[collision-limit rate theory on PBE0-D3(BJ)//ωB97X-D3(BJ)] the gas-phase protolysis ScClF2 + HF → ScF3 + HCl (remark: the same calculation in ωB97M-V missed its lab check on rates; no saddle was found, and the real rate may be far lower): log10 of an upper limit on the rate constant (cm³ molecule⁻¹ s⁻¹) at 100 °C in the high-pressure limit = -9.3, log10 of an upper limit on the rate constant (cm³ molecule⁻¹ s⁻¹) at 200 °C in the high-pressure limit = -9.3, log10 of an upper limit on the rate constant (cm³ molecule⁻¹ s⁻¹) at 300 °C in the high-pressure limit = -9.3, log10 of an upper limit on the rate constant (cm³ molecule⁻¹ s⁻¹) at 400 °C in the high-pressure limit = -9.3
[collision-limit rate theory on r2SCAN-D4//ωB97X-D3(BJ)] gas-phase conversion of MoH3Cl2 to MoH4Cl via protonolysis by H2 with release of HCl (remark: the same calculation in ωB97M-V missed its lab check on rates; no saddle was found, and the real rate may be far lower): log10 of an upper limit on the rate constant (cm³ molecule⁻¹ s⁻¹) at 100 °C in the high-pressure limit = -29.2, log10 of an upper limit on the rate constant (cm³ molecule⁻¹ s⁻¹) at 200 °C in the high-pressure limit = -24.7, log10 of an upper limit on the rate constant (cm³ molecule⁻¹ s⁻¹) at 300 °C in the high-pressure limit = -21.8, log10 of an upper limit on the rate constant (cm³ molecule⁻¹ s⁻¹) at 400 °C in the high-pressure limit = -19.7